Relaxed structures from a DFT study of Cl on Te's site next to a vacancy of Cd in CdTe (F-43m)

They can include metastable forms and reference structures, such as a clean host or a free molecule. Learned potentials proposed many of the starting structures, and made any amorphous part.

A periodic cell (Cd127ClTe127, charge +1), relaxed in DD-r2SCAN (13.3% exact exchange):
255
Lattice="-13.0835 13.0835 13.0835 13.0835 -13.0835 13.0835 13.0835 13.0835 -13.0835" pbc="T T T"
Te 14.711 11.451 -11.438
Cd 13.068 9.811 -9.806
Te 14.727 8.187 -8.185
Te 11.427 11.444 -8.178
Cd 19.605 6.544 -6.536
Cd 13.097 6.554 -6.542
Cd 9.79 9.797 -6.549
Cd 6.548 13.087 -6.544
Cd 13.065 13.083 -6.545
Cd 9.79 16.372 -6.541
Te 8.22 4.937 -4.919
Te 14.721 4.923 -4.897
Te 21.237 4.908 -4.902
Te 11.463 8.198 -4.912
Te 8.172 11.442 -4.906
Te 4.91 14.722 -4.907
Te 11.43 14.726 -4.909
Cd 13.093 3.28 -3.262
Cd 19.605 3.283 -3.259
Cd 9.841 6.567 -3.273
Cd 16.343 6.567 -3.253
Cd 6.526 9.799 -3.287
Cd 13.09 9.825 -3.268
Cd 9.808 13.081 -3.277
Cd 6.535 16.369 -3.276
Cd 6.659 3.346 -3.195
Te 4.898 18.019 -1.651
Te 8.22 1.623 -1.604
Te 14.721 1.645 -1.619
Te 21.237 1.639 -1.634
Te 4.908 4.909 -1.633
Te 11.452 4.915 -1.626
Te 17.967 4.915 -1.627
Te 8.167 8.173 -1.645
Te 14.713 8.207 -1.605
Te 4.896 11.439 -1.647
Te 11.449 11.458 -1.625
Te 8.158 14.709 -1.64
Te 1.647 21.277 -1.65
Cd 0.057 0.029 -0.007
Cd 13.097 -0.001 0.013
Cd 19.605 0.005 0.002
Cd 3.252 3.242 -0.044
Cd 9.841 3.269 0.025
Cd 16.343 3.289 0.025
Cd 22.884 3.276 -0.012
Cd 6.535 6.544 0.003
Cd 13.086 6.547 0.005
Cd 19.619 6.536 -0.005
Cd 3.25 9.799 -0.026
Cd 9.795 9.812 -0.027
Cd 6.514 13.08 -0.005
Cd 9.785 16.309 0.015
Cd 3.274 16.366 -0.016
Cd -0.004 19.622 0.008
Te 14.727 -1.644 1.645
Te 4.892 1.626 1.612
Te 17.979 1.645 1.647
Te 24.53 1.629 1.613
Te 1.632 4.88 1.611
Te 8.167 4.896 1.632
Te 21.255 4.907 1.636
Te 4.877 8.164 1.623
Te 11.405 8.173 1.632
Te 1.632 11.442 1.621
Te 8.147 11.418 1.628
Te 4.901 14.726 1.633
Te 1.644 18.001 1.625
Te 8.182 17.979 1.649
Te 21.228 -1.625 1.66
Te 11.463 1.629 1.657
Te 14.713 4.936 1.666
Te 11.424 14.611 1.673
Cd 13.045 9.774 3.233
Cd 6.527 -3.254 3.256
Cd 13.068 -3.265 3.27
Cd 19.611 -3.286 3.288
Cd 3.273 0.006 3.274
Cd 9.79 -0.007 3.255
Cd 16.352 0.001 3.281
Cd 22.894 0.015 3.268
Cd 0 3.253 3.256
Cd 6.526 3.254 3.258
Cd 13.09 3.273 3.284
Cd 19.607 3.294 3.278
Cd -3.235 6.507 3.26
Cd 3.249 6.516 3.257
Cd 9.795 6.514 3.271
Cd 16.324 6.601 3.302
Cd 0.002 9.799 3.258
Cd 6.482 9.802 3.261
Cd 9.71 13.036 3.302
Cd -3.231 13.088 3.253
Cd 3.251 13.087 3.258
Cd 6.553 16.331 3.284
Cd 0.006 16.363 3.263
Cd 3.28 19.638 3.263
Cl 11.166 11.198 4.657
Te 8.144 -4.882 4.917
Te 14.711 -4.897 4.909
Te 4.905 -1.628 4.908
Te 11.427 -1.636 4.903
Te 17.988 -1.634 4.914
Te 1.629 1.628 4.907
Te 8.171 1.636 4.9
Te 14.714 1.633 4.919
Te 21.25 1.65 4.902
Te -1.618 4.883 4.91
Te 4.896 4.895 4.897
Te 11.449 4.917 4.916
Te 17.966 4.941 4.913
Te -4.85 8.136 4.917
Te 1.632 8.163 4.9
Te 8.147 8.17 4.877
Te 14.708 8.287 4.949
Te -1.619 11.442 4.901
Te 4.875 11.444 4.902
Te -4.847 14.743 4.882
Te 1.634 14.727 4.903
Te -1.615 18.011 4.895
Te 4.908 17.986 4.896
Te 8.19 14.704 4.95
Cd 3.269 -3.261 6.543
Cd 16.357 -3.268 6.548
Cd 6.548 -0.003 6.546
Cd 13.065 -0.004 6.542
Cd 3.266 3.259 6.542
Cd 9.808 3.264 6.54
Cd 16.362 3.267 6.536
Cd 0.008 6.527 6.543
Cd 6.514 6.536 6.538
Cd 13.135 6.529 6.511
Cd -3.231 9.795 6.546
Cd 3.251 9.799 6.546
Cd 9.709 9.843 6.495
Cd -6.415 13.088 6.546
Cd 0.007 13.083 6.541
Cd 6.494 13.08 6.538
Cd -3.232 16.37 6.541
Cd 3.263 16.366 6.544
Cd 13.141 -6.55 6.571
Cd 9.811 -3.274 6.557
Cd 9.837 16.257 6.714
Te 11.573 14.555 8.014
Te 11.424 8.214 8.07
Te 4.895 -4.895 8.187
Te 11.447 -4.929 8.171
Te 17.976 -4.93 8.169
Te 1.63 -1.624 8.175
Te 8.167 -1.64 8.192
Te 14.712 -1.635 8.17
Te 4.91 1.635 8.181
Te 11.43 1.632 8.185
Te -4.931 4.936 8.175
Te 1.639 4.895 8.188
Te 8.158 4.902 8.167
Te 14.712 4.9 8.175
Te -1.618 8.151 8.197
Te 4.901 8.174 8.184
Te -4.847 11.424 8.202
Te 1.634 11.445 8.186
Te 8.19 11.492 8.162
Te -1.617 14.724 8.182
Te 4.89 14.725 8.183
Te -7.965 14.758 8.216
Cd 9.837 13.255 9.715
Cd 9.8 -6.554 9.818
Cd 16.336 -6.586 9.784
Cd 6.524 -3.264 9.837
Cd 13.084 -3.286 9.795
Cd 3.279 -0.006 9.809
Cd 9.789 0.001 9.831
Cd 16.35 0 9.801
Cd -0.02 3.274 9.808
Cd 6.535 3.266 9.828
Cd 13.064 3.267 9.816
Cd -3.273 6.53 9.829
Cd 3.274 6.526 9.824
Cd 9.784 6.557 9.767
Cd 16.362 6.551 9.759
Cd -6.546 9.823 9.808
Cd 0.006 9.805 9.821
Cd 6.553 9.825 9.789
Cd -3.232 13.083 9.828
Cd 3.263 13.085 9.825
Cd 12.682 9.538 10.146
Te 11.441 -8.198 11.428
Te 8.171 -4.906 11.449
Te 14.715 -4.931 11.422
Te 11.466 -1.632 11.425
Te 1.629 1.633 11.442
Te 14.723 1.646 11.437
Te 11.434 4.942 11.421
Te -4.915 8.182 11.444
Te 8.181 8.19 11.438
Te 4.908 11.438 11.444
Te -8.251 11.483 11.35
Te 4.882 -1.63 11.484
Te 8.153 1.633 11.478
Te -1.649 4.879 11.484
Te 4.898 4.89 11.477
Te 1.644 8.166 11.46
Te -1.616 11.437 11.469
Te 11.37 11.547 11.473
Cd 9.848 -3.282 13.049
Cd -6.587 13.076 13.029
Cd 13.081 -6.567 13.059
Cd 3.24 -3.24 13.143
Cd 0.051 -0.031 13.071
Cd 6.507 0.004 13.131
Cd 13.092 0.001 13.069
Cd 3.278 3.217 13.093
Cd 9.81 3.287 13.072
Cd -6.533 6.54 13.085
Cd -0.004 6.55 13.08
Cd 6.55 6.543 13.082
Cd -3.276 9.811 13.086
Cd 3.28 9.804 13.096
Cd 9.774 9.842 13.111
Cd -9.803 9.87 13.081
Te 4.904 -4.906 14.72
Te 11.459 -4.923 14.703
Te 8.233 -1.625 14.678
Te 11.466 1.655 14.693
Te 1.647 4.892 14.736
Te 8.168 4.902 14.724
Te 4.899 8.15 14.734
Te -8.184 8.192 14.692
Te -1.648 8.164 14.73
Te 11.436 8.188 14.706
Te -4.935 11.457 14.686
Te 1.624 -1.593 14.829
Te 4.843 1.601 14.808
Cd -0.402 3.604 16.08
Cd 6.688 -3.361 16.265
Cd 6.538 3.266 16.366
Cd 3.281 6.539 16.412
Cd 9.807 6.544 16.353
Cd -3.309 6.569 16.385
Cd 3.343 -0.069 16.558
Te 5.157 -1.686 17.939
Te 4.832 4.808 18.025
Te 8.148 8.144 17.999
Te -1.714 4.931 18.089
Te 1.662 0.974 18.628
Cd 6.508 -6.494 19.63
Cd 3.343 -3.068 19.556
Cd 6.496 6.487 19.618
Cd 3.291 3.102 19.723
Te 1.662 -0.998 20.6
Te 4.844 -4.817 21.226
Te 1.63 4.827 21.257
Cd 3.291 0.097 22.727
Cd -0.14 3.183 22.808
Te 1.63 1.631 24.452

A periodic cell (Cd127ClTe127, charge -1), relaxed in DD-r2SCAN (13.3% exact exchange):
255
Lattice="-13.0835 13.0835 13.0835 13.0835 -13.0835 13.0835 13.0835 13.0835 -13.0835" pbc="T T T"
Te 11.449 11.447 -8.188
Cd 9.816 9.818 -6.552
Cd 16.352 9.804 -6.55
Cd 13.074 13.082 -6.55
Cd 6.551 6.553 -6.546
Cd 9.795 16.367 -6.541
Te 8.176 4.906 -4.906
Te 14.718 4.906 -4.908
Te 4.907 8.179 -4.905
Te 11.447 8.177 -4.908
Te 8.176 11.448 -4.908
Te 8.153 18.011 -4.911
Cd 6.54 3.27 -3.269
Cd 13.086 3.273 -3.267
Cd 3.271 6.544 -3.267
Cd 9.813 6.544 -3.268
Cd 16.357 6.538 -3.272
Cd 6.543 9.817 -3.267
Cd 13.084 9.814 -3.274
Cd 3.269 13.092 -3.262
Cd 9.808 13.088 -3.271
Cd 6.526 16.366 -3.269
Cd 3.138 19.686 -3.134
Te 14.723 1.642 -1.627
Te 4.893 4.892 -1.634
Te 11.444 4.904 -1.629
Te 17.994 4.902 -1.636
Te 1.633 8.178 -1.631
Te 8.174 8.175 -1.629
Te 14.716 8.173 -1.636
Te 11.443 11.447 -1.636
Te 4.912 11.453 -1.627
Te 8.172 14.724 -1.636
Te 4.891 18.002 -1.644
Cd 3.138 22.759 -0.06
Cd 13.084 0.004 0.004
Cd 19.64 -0.001 0.007
Cd 3.241 3.214 -0.042
Cd 9.802 3.263 0.002
Cd 16.353 3.284 0.017
Cd 22.892 3.25 0.004
Cd 6.533 6.532 0.002
Cd 13.079 6.543 0.012
Cd 19.617 6.54 0.01
Cd 3.274 9.814 0.004
Cd 9.813 9.81 0.012
Cd 0.004 13.094 -0.004
Cd 6.554 13.083 0.017
Cd 9.81 16.347 0.01
Cd 3.269 16.37 0.007
Cd 6.52 19.622 0.004
Te 14.72 -1.635 1.636
Te 4.893 1.623 1.624
Te 11.448 1.64 1.64
Te 17.991 1.639 1.639
Te 24.54 1.621 1.623
Te 1.64 4.884 1.615
Te 8.175 4.905 1.637
Te 21.259 4.905 1.637
Te -1.639 8.171 1.638
Te 4.91 8.178 1.64
Te 17.977 8.176 1.65
Te 14.715 11.445 1.632
Te 1.635 11.451 1.636
Te 4.909 14.721 1.639
Te 11.446 14.707 1.65
Te 1.622 18.018 1.608
Te 8.175 17.989 1.637
Te 4.891 21.27 1.623
Te 1.629 24.526 1.61
Te 14.724 4.927 1.659
Te 11.45 8.18 1.65
Te 8.197 11.454 1.659
Cd 3.245 -0.025 3.25
Cd 0.007 16.379 3.247
Cd -0.006 22.891 3.231
Cd 13.079 -3.267 3.269
Cd 9.795 0 3.258
Cd 16.355 0.004 3.275
Cd 22.889 -0.001 3.256
Cd -0.002 3.256 3.259
Cd 6.53 3.261 3.259
Cd 13.081 3.283 3.286
Cd 19.614 3.283 3.282
Cd -3.282 6.54 3.279
Cd 3.27 6.525 3.258
Cd 9.808 6.538 3.292
Cd 16.324 6.584 3.328
Cd 0.003 9.809 3.269
Cd 6.553 9.811 3.287
Cd 13.088 9.818 3.291
Cd -3.26 13.088 3.262
Cd 3.273 13.086 3.275
Cd 9.854 13.054 3.328
Cd 6.553 16.344 3.282
Cd 3.269 19.619 3.256
Te 14.717 -4.904 4.905
Te 4.902 -1.633 4.905
Te 11.439 -1.631 4.9
Te 17.999 -1.64 4.897
Te 1.637 1.632 4.905
Te 8.173 1.638 4.903
Te 14.721 1.637 4.91
Te 21.256 1.639 4.904
Te -1.635 4.902 4.902
Te 4.908 4.903 4.903
Te 11.456 4.919 4.921
Te 17.976 4.918 4.919
Te -4.921 8.176 4.919
Te 1.639 8.169 4.9
Te 8.189 8.186 4.921
Te -1.634 11.447 4.905
Te 4.907 11.451 4.911
Te -4.897 14.726 4.9
Te 1.629 14.729 4.897
Te 8.188 14.706 4.92
Te -1.636 17.998 4.898
Te 4.909 17.986 4.905
Te -4.899 21.261 4.898
Te 1.634 21.262 4.896
Te 14.675 8.197 4.979
Te 11.467 11.405 4.98
Cd 13.08 -6.539 6.541
Cd 9.808 -3.27 6.538
Cd 16.358 -3.264 6.538
Cd 6.537 0.002 6.539
Cd 13.074 0.009 6.543
Cd 19.62 0.004 6.54
Cd 3.272 3.267 6.539
Cd 9.805 3.286 6.543
Cd 0 6.538 6.538
Cd 6.556 6.535 6.543
Cd -3.269 9.81 6.541
Cd 3.279 9.804 6.543
Cd -6.516 13.088 6.538
Cd 0.006 13.088 6.538
Cd -3.26 16.364 6.537
Cd 3.273 16.351 6.54
Cd 0.004 19.63 6.531
Cd 6.554 19.609 6.542
Cd 16.329 3.293 6.567
Cd 19.567 6.584 6.571
Cd 6.562 13.059 6.567
Cd 9.854 16.297 6.571
Cd 12.946 6.602 6.675
Cd 9.872 9.676 6.674
Te 14.715 -8.174 8.181
Te 4.912 -4.914 8.173
Te 11.443 -4.906 8.179
Te 1.636 -1.634 8.173
Te 8.176 -1.633 8.178
Te 14.72 -1.631 8.176
Te -1.644 1.642 8.173
Te 4.915 1.645 8.183
Te 11.449 1.646 8.178
Te 17.985 1.638 8.175
Te 1.637 4.906 8.178
Te 8.204 4.934 8.19
Te 14.712 4.933 8.183
Te -1.636 8.173 8.179
Te 4.916 8.179 8.178
Te 17.916 8.197 8.221
Te -4.904 11.445 8.18
Te 1.639 11.45 8.176
Te 8.202 11.442 8.183
Te 11.467 14.646 8.221
Te -1.634 14.72 8.179
Te 4.907 14.715 8.175
Te 8.197 17.967 8.172
Te 11.622 8.352 8.352
Cd 9.916 6.646 9.726
Cd 9.813 -6.553 9.816
Cd 6.543 -3.274 9.809
Cd 13.084 -3.267 9.812
Cd 3.274 0.004 9.806
Cd 9.816 0.011 9.808
Cd -0.004 3.273 9.809
Cd 6.565 3.295 9.805
Cd 13.078 3.311 9.818
Cd -3.283 6.543 9.816
Cd 3.281 6.546 9.808
Cd -6.562 9.818 9.807
Cd 0.003 9.814 9.812
Cd 6.581 9.808 9.818
Cd -9.791 13.105 9.802
Cd -3.269 13.085 9.816
Cd 3.279 13.082 9.821
Cd 6.553 16.339 9.814
Cd 9.872 12.951 9.95
Te 14.544 8.352 11.274
Te 11.622 11.274 11.274
Te 11.45 -8.192 11.446
Te 4.907 -1.636 11.446
Te 11.447 -1.633 11.449
Te 1.634 1.637 11.446
Te 8.184 1.644 11.448
Te 14.717 1.646 11.447
Te 4.914 4.914 11.448
Te 11.451 4.942 11.444
Te -4.922 8.18 11.446
Te 1.637 8.177 11.449
Te 8.212 8.181 11.444
Te -8.251 11.404 11.429
Te 4.916 11.447 11.447
Te -4.921 14.707 11.45
Te 8.189 14.704 11.44
Te 8.174 -4.912 11.451
Te -1.642 4.904 11.451
Te -1.636 11.446 11.452
Cd 13.17 6.646 12.98
Cd 9.916 9.9 12.98
Cd 12.946 12.951 13.024
Cd -6.6 13.054 13.042
Cd 13.08 -6.553 13.083
Cd 3.271 -3.274 13.081
Cd 9.814 -3.273 13.082
Cd -0.004 0.001 13.081
Cd 6.551 0.005 13.072
Cd 3.275 3.281 13.072
Cd 9.836 3.304 13.06
Cd -0.003 6.543 13.082
Cd 6.574 6.566 13.06
Cd -3.283 9.809 13.083
Cd 3.281 9.818 13.079
Te 8.176 -1.635 14.72
Te 4.913 1.643 14.71
Te 11.448 1.644 14.712
Te 1.635 4.905 14.72
Te 8.182 4.912 14.714
Te -1.642 8.175 14.722
Te 4.914 8.178 14.712
Te 11.451 8.181 14.683
Te 8.204 11.435 14.691
Te -4.93 11.454 14.699
Cd 3.274 0.004 16.329
Cd 6.552 3.282 16.344
Cd 3.275 6.553 16.345
Cd 9.836 6.566 16.322
Cd -6.558 9.811 16.343
Cd 6.565 9.821 16.331
Cd 6.54 -3.272 16.355
Cd -0.002 3.27 16.356
Cd -3.273 6.532 16.363
Te 4.909 -1.612 17.987
Te 1.658 1.638 17.987
Te -1.637 4.892 18.003
Te 4.913 4.916 17.983
Te -4.912 8.178 17.985
Cd 3.292 -3.26 19.604
Cd 0.01 0.022 19.604
Cd 3.274 3.297 19.621
Cl 1.91 -1.36 20.986
Te 4.909 1.639 21.238
Cd 0.005 3.251 22.891
Te 1.591 1.563 24.512

A periodic cell (Cd127ClTe127, charge +1), relaxed in r2SCAN:
255
Lattice="-13.1149 13.1149 13.1149 13.1149 -13.1149 13.1149 13.1149 13.1149 -13.1149" pbc="T T T"
Te 14.747 11.478 -11.465
Cd 13.099 9.834 -9.829
Te 14.763 8.206 -8.205
Te 11.454 11.471 -8.197
Cd 13.129 6.57 -6.558
Cd 19.652 6.559 -6.553
Cd 9.812 9.819 -6.565
Cd 6.564 13.119 -6.56
Cd 13.096 13.115 -6.561
Cd 9.812 16.412 -6.556
Te 8.239 4.949 -4.93
Te 14.757 4.934 -4.908
Te 21.288 4.92 -4.914
Te 11.491 8.218 -4.924
Te 8.191 11.469 -4.917
Te 4.923 14.757 -4.918
Te 11.457 14.762 -4.922
Cd 13.124 3.288 -3.27
Cd 19.651 3.29 -3.267
Cd 9.865 6.583 -3.281
Cd 16.382 6.583 -3.26
Cd 6.541 9.823 -3.295
Cd 13.121 9.849 -3.276
Cd 9.832 13.114 -3.285
Cd 6.552 16.409 -3.283
Cd 6.673 3.355 -3.202
Te 4.908 11.467 -1.65
Te 4.91 18.062 -1.655
Te 1.653 21.329 -1.654
Te 8.239 1.627 -1.609
Te 14.757 1.649 -1.623
Te 21.288 1.644 -1.637
Te 4.919 4.921 -1.636
Te 11.479 4.927 -1.63
Te 18.01 4.926 -1.631
Te 8.187 8.193 -1.65
Te 14.749 8.227 -1.609
Te 11.477 11.485 -1.629
Te 8.179 14.745 -1.643
Cd 0.06 0.03 -0.008
Cd 13.129 0 0.013
Cd 19.652 0.004 0.002
Cd 3.259 3.248 -0.045
Cd 9.865 3.276 0.025
Cd 16.382 3.297 0.026
Cd 22.939 3.284 -0.011
Cd 6.55 6.56 0.003
Cd 13.118 6.562 0.005
Cd 19.667 6.551 -0.006
Cd 3.257 9.823 -0.026
Cd 9.819 9.836 -0.028
Cd 6.53 13.112 -0.005
Cd 9.812 16.346 0.02
Cd 3.282 16.405 -0.016
Cd -0.004 19.671 0.006
Te 14.763 -1.648 1.649
Te 4.904 1.63 1.616
Te 24.59 1.633 1.617
Te 1.636 4.891 1.614
Te 8.187 4.908 1.636
Te 21.306 4.918 1.64
Te 4.888 8.184 1.627
Te 11.432 8.192 1.635
Te 18.03 8.196 1.639
Te 8.166 11.444 1.632
Te 1.636 11.469 1.625
Te 4.912 14.761 1.637
Te 1.647 18.045 1.628
Te 21.28 -1.63 1.662
Te 11.491 1.633 1.661
Te 18.022 1.649 1.651
Te 14.749 4.948 1.67
Te 11.454 14.642 1.679
Te 8.202 18.022 1.653
Cd 13.075 9.797 3.24
Cd 6.544 -3.262 3.263
Cd 13.099 -3.272 3.277
Cd 19.659 -3.295 3.296
Cd 3.282 0.006 3.283
Cd 9.813 -0.007 3.262
Cd 16.392 0.001 3.289
Cd 22.95 0.015 3.275
Cd 0.001 3.261 3.263
Cd 6.541 3.262 3.266
Cd 13.122 3.281 3.291
Cd 19.654 3.303 3.286
Cd -3.243 6.523 3.268
Cd 3.257 6.531 3.265
Cd 9.819 6.529 3.279
Cd 16.361 6.619 3.311
Cd 0.002 9.823 3.266
Cd 6.496 9.826 3.268
Cd -3.239 13.12 3.261
Cd 3.259 13.119 3.265
Cd 9.732 13.065 3.311
Cd 0.006 16.403 3.27
Cd 6.57 16.369 3.292
Cd 3.288 19.684 3.27
Cl 11.196 11.227 4.67
Te 8.165 -4.895 4.928
Te 14.747 -4.907 4.921
Te 4.918 -1.632 4.92
Te 11.454 -1.64 4.914
Te 18.032 -1.638 4.925
Te 1.633 1.632 4.919
Te 8.191 1.64 4.912
Te 14.749 1.637 4.931
Te 21.302 1.654 4.913
Te -1.621 4.894 4.922
Te 4.908 4.907 4.91
Te 11.477 4.928 4.928
Te 18.008 4.954 4.924
Te -4.862 8.156 4.929
Te 1.636 8.182 4.912
Te 8.166 8.189 4.887
Te -1.623 11.47 4.913
Te 4.886 11.471 4.914
Te -4.86 14.779 4.894
Te 1.637 14.763 4.915
Te 4.92 18.028 4.907
Te -1.62 18.054 4.907
Te 14.745 8.309 4.963
Te 8.212 14.74 4.964
Cd 13.169 6.544 6.525
Cd 9.732 9.868 6.507
Cd 13.175 -6.565 6.588
Cd 3.277 -3.269 6.559
Cd 9.835 -3.283 6.572
Cd 16.397 -3.275 6.564
Cd 6.564 -0.003 6.561
Cd 13.096 -0.004 6.558
Cd 3.274 3.267 6.558
Cd 9.832 3.272 6.556
Cd 16.402 3.274 6.552
Cd 0.008 6.543 6.559
Cd 6.53 6.552 6.555
Cd -3.239 9.818 6.563
Cd 3.259 9.822 6.562
Cd -6.431 13.119 6.562
Cd 0.007 13.114 6.557
Cd 6.511 13.11 6.553
Cd -3.24 16.409 6.557
Cd 3.271 16.405 6.559
Cd 9.861 16.294 6.734
Te 11.607 14.585 8.027
Te 11.454 8.236 8.085
Te 4.908 -4.907 8.206
Te 11.475 -4.941 8.191
Te 18.019 -4.942 8.188
Te 1.635 -1.627 8.195
Te 8.187 -1.645 8.212
Te 14.748 -1.638 8.189
Te 4.923 1.639 8.2
Te 11.457 1.636 8.205
Te -4.943 4.948 8.194
Te 1.644 4.907 8.207
Te 8.179 4.915 8.188
Te 14.747 4.91 8.195
Te -1.622 8.17 8.217
Te 4.912 8.194 8.204
Te -4.859 11.451 8.222
Te 1.637 11.472 8.206
Te 8.212 11.521 8.182
Te -7.986 14.793 8.236
Te -1.621 14.759 8.202
Te 4.901 14.76 8.202
Cd 9.861 13.291 9.737
Cd 9.824 -6.569 9.842
Cd 16.374 -6.603 9.806
Cd 13.115 -3.294 9.819
Cd 3.287 -0.006 9.832
Cd 16.389 0 9.825
Cd -0.02 3.283 9.832
Cd 13.094 3.274 9.841
Cd 3.282 6.541 9.848
Cd 9.812 6.577 9.789
Cd 16.402 6.567 9.781
Cd -6.563 9.847 9.832
Cd 0.006 9.827 9.845
Cd 6.57 9.849 9.811
Cd 3.271 13.117 9.848
Cd 6.539 -3.272 9.86
Cd 9.812 0.001 9.855
Cd 6.552 3.274 9.852
Cd -3.281 6.545 9.853
Cd -3.24 13.114 9.852
Cd 12.715 9.564 10.168
Te 14.751 -4.944 11.449
Te 11.461 4.955 11.448
Te -8.273 11.511 11.375
Te 11.469 -8.218 11.455
Te 8.191 -4.918 11.476
Te 4.893 -1.634 11.511
Te 11.493 -1.636 11.452
Te 1.633 1.637 11.468
Te 8.171 1.636 11.506
Te 14.758 1.65 11.465
Te -1.653 4.89 11.512
Te 4.91 4.902 11.505
Te -4.927 8.202 11.472
Te 1.647 8.185 11.488
Te 8.202 8.21 11.465
Te -1.62 11.465 11.497
Te 4.92 11.465 11.471
Te 11.398 11.578 11.5
Cd 13.113 -6.582 13.09
Cd 9.872 -3.29 13.08
Cd 0.054 -0.033 13.102
Cd 13.123 0.001 13.101
Cd 3.287 3.223 13.124
Cd 9.834 3.295 13.103
Cd -6.548 6.555 13.117
Cd -0.004 6.563 13.114
Cd 6.567 6.559 13.113
Cd -3.284 9.835 13.118
Cd 3.288 9.828 13.127
Cd -9.825 9.895 13.113
Cd 9.801 9.866 13.14
Cd -6.605 13.107 13.059
Cd 3.246 -3.247 13.177
Cd 6.521 0.004 13.164
Te 11.486 -4.935 14.738
Te 8.253 -1.628 14.713
Te 11.493 1.659 14.728
Te -8.203 8.211 14.727
Te 11.463 8.208 14.741
Te -4.948 11.485 14.72
Te 4.854 1.604 14.846
Te 1.653 4.903 14.772
Te 8.188 4.914 14.76
Te -1.652 8.183 14.766
Te 4.912 8.169 14.769
Te 1.63 -1.595 14.867
Cd -0.4 3.611 16.122
Cd 6.704 -3.37 16.302
Cd 6.552 3.274 16.405
Cd -3.314 6.582 16.424
Cd 9.831 6.561 16.392
Cd 3.29 6.555 16.453
Cd 3.348 -0.064 16.606
Te 5.169 -1.69 17.983
Te 8.167 8.162 18.043
Te 4.842 4.818 18.069
Te -1.717 4.942 18.136
Te 1.649 0.98 18.668
Cd 3.348 -3.067 19.609
Cd 6.521 -6.509 19.677
Cd 6.51 6.501 19.665
Cd 3.293 3.101 19.765
Te 1.649 -1.005 20.653
Te 4.854 -4.827 21.276
Te 1.635 4.836 21.308
Cd 3.293 0.092 22.774
Cd -0.142 3.189 22.861
Te 1.635 1.635 24.508
